DFT results

LiSGaF (LiSrGaF6) (P-31c) by r²SCAN+rVV10 => formation energy -3.5 eV per atom
LaPdO2Cl (Pnma) by DFT (r2SCAN) => density 5.86 g/cm³, cohesive energy 5.00 eV/atom